Calculated properties

LuNiBi (I-4m2, No. 119), substitutional Pb on the Bi site (Pb_{Bi}), (001)-oriented, in-plane biaxial strain of -1%, 1 of 8 sites doped | PBE (remark: doubtful: it includes the strain energy of another functional's geometry) | energy of substitution: 0.5 eV
Zn₃P₂ (Ia-3, No. 206), substitutional Sn on the P site (Sn_{P}) (site 1 of 2), substitution level 1/16 | PET-OMAD-S (machine-learned potential) | energy of substitution: 1.6 eV
Ni2GeSi (Pmn21) | optB88-vdW | density of states within about 0.2 eV of the Fermi energy: 0.286 states/eV per atom
Mg₂Zn₃Te₅ (Cm, No. 8), substitutional In on the Zn site (In_{Zn}) (site 3 of 3), substitution level 1/9 | MACE-MPA-0 (machine-learned potential) | energy of substitution: 0.6 eV